crystal  space group  case  theory  remark  result  experiment
TaS2  Fmm2  -  rev-vdW-DF2  -  density 6.936 g/cm³; mean distance to the nearest neighbour 2.474 Å; lattice constant a 3.327 Å; lattice constant b 12.31 Å; lattice constant c 5.731 Å; mean distance from the Ta site to its 6 nearest neighbours 2.476 Å  TaS2 (phase not stated): density 6.86 g/cm³
LiN$_3$  R$\bar{3}$m, No. 166  +2.25% shear strain between [0001] and [1-100]  PET-OMAD-S (machine-learned potential)  -  energy relative to the unstrained cell -0.275 meV/atom; shear stress -0.435 GPa  -
Pd4NiAuSn2  Pmmm  -  SevenNet-0 (machine-learned potential)  -  volume 16.4 Å³/atom  -
In$_2$Ga$_4$AlP$_7$  R3m, No. 160  -  vdW-DF-cx  -  computed band gap 1.17 eV  -
Cu$_4$CoAl$_5$  P4/mmm, No. 123  -  SevenNet-0 (machine-learned potential)  doubtful: it relaxed to a cell whose proportions differ from the given one's by over 8%  bulk modulus 124 GPa  -
YPt$_5$As  P4/mmm, No. 123  -  LAK  doubtful: it includes the strain energy of another functional's geometry  formation energy -0.78 eV/atom  -
Fe$_2$NiSn  P4/mmm, No. 123  on the lattice of Ir2NiSn  LDA+SOC  -  net magnetic moment 1.19 μB/atom  -
PbB$_2$Se$_4$  I422, No. 97  -  PBEsol  -  mean electron effective mass 0.29 m_e  -
HfPd  P4/nmm  -  v2-sregTM  -  density of states within about 0.2 eV of the Fermi level 0.812 states/eV per atom; mean Fermi velocity 2.611 10⁵ m/s  -
Sc$_6$S$_2$OSe$_6$  Imm2, No. 44  -2.4% biaxial strain in the (001) plane  PBEsol  -  computed band gap 2.16 eV  -
Ba$_2$BiI  R$\bar{3}$m, No. 166  -  r2SCAN+rVV10  -  mean electron effective mass 0.38 m_e  -
C16H12N2O8PtS4  P-1  at 8 GPa  HSE06+D3(BJ)  -  lowest optical phonon at the zone centre (negative if imaginary) 80.68 cm⁻¹  -
Sc$_3$VFe$_4$  R$\bar{3}$m, No. 166  -  r²SCAN  doubtful  volume 15.8 Å³/atom  -
NaCuIn$_2$Se$_2$Te$_2$  C2, No. 5  -  r²SCAN  -  density 4.990 g/cm³; mean distance to the nearest neighbour 2.583 Å; lattice constant a 8.693 Å; lattice constant b 12.27 Å; lattice constant c 6.195 Å; β of the conventional cell 132.7 °  -
ordered Ge$_{0.625}$Si$_{0.375}$  P$\bar{4}$m2, No. 115  -  MACE-MPA-0 (machine-learned potential)  -  volume 22.1 Å³/atom  -
Lu$_3$O$_8$  P$\bar{6}$2m, No. 189  -  LDA+U  -  density of states within about 0.4 eV of the Fermi level 0.948 states/eV per atom  -